intermetallic ZrPd6Sn (P4/mmm) by DFT (r2SCAN) -> E_form -0.7 eV per atom
calcium zinc aluminum germanide (Ca2Zn3AlGe4) (P-4m2) by DFT (r2SCAN) -> magnitude of e²qQ/h at the Al site 4.52 MHz, highest Al NQR frequency 1.36 MHz